Calculated properties

When bcc Li ((001) plane strained biaxially by +1.6%, remaining dimensions unchanged) is calculated with WC, the calculated band gap is 0.00 eV. Experimentally, unstrained Li (bcc, Im-3m) has a band gap of 0 eV (a metal, no gap).

We ran GGA-PBEsol on B<sub>3</sub>Sb<sub>2</sub>As (space group #44) and found that its cell volume per atom is 16.4 A^3/atom.